Calculated properties

Calculations on tetragonal LaMgSiH [P4/nmm, tetragonal] with DFT (r2SCAN) yield a magnitude of e²qQ/h at the H site of 0.011 MHz and a highest NQR transition frequency for H of 0.008 MHz. Calculations on SrY12Ni6 [Im-3] with DFT (r2SCAN) yield an electric field gradient Vzz at Y of -5.50 ×10²¹ V/m², an electric field gradient asymmetry η at the yttrium nucleus of 0.50, an electric field gradient Vzz at Sr of 0.00 ×10²¹ V/m², an electric field gradient Vzz at Ni of 7.45 ×10²¹ V/m², an electric field gradient asymmetry η at the nickel nucleus of 0.39 and a magnitude of e²qQ/h at the Ni site of 29.2 MHz. Calculations on MgHfTi [Cmcm] with DFT (r2SCAN) yield a calculated band gap with SOC of 0.00 eV. Calculations on tetragonal Ra₂H₂Te [I4/mmm, tetragonal] with r²SCAN shifted to the HSE06 gap with spin–orbit coupling yield a calculated onset–gap separation (E_onset − E_gap) of 0.20 eV, an E_onset (direct absorption, α = 10/μm) of 3.51 eV, an α at 589 nm (direct transitions only) of 0.00 per μm and an ideal solar cell efficiency for a 0.5 μm thick absorber with direct absorption only of 11.1 %.